Computed values

Calculations on the O-Zr pair (O_i–Zr_Si) in α-quartz silica [P3221] (q = 0) with r2SCAN (remark: such values missed their lab check) yield an initial-state ΔBE(O 1s) vs. defect-free crystal (single atom at r = 1.0 Å from defect center) of 1.26 eV, an initial-state ΔBE(O 1s) vs. defect-free crystal (single atom at r = 1.6 Å from defect center) of 2.26 eV, an initial-state ΔBE(O 1s) vs. defect-free crystal (single atom at r = 2.2 Å from defect center) of -0.50 eV, an oxygen 1s initial-state core-level shift (CLS) in binding energy with respect to the pristine crystal, for the one atom with the lower value among 2 inequivalent types 2.6 Å from the center of the defect of -0.45 eV, an initial-state chemical shift of the oxygen 1s binding energy, referenced to the perfect lattice, for the atom with the higher value of 2 distinct kinds lying 2.6 Å from the centre of the defect of -0.37 eV and an initial-state ΔBE(Si 2p) vs. defect-free crystal (single atom at r = 2.7 Å from defect center) of 0.40 eV.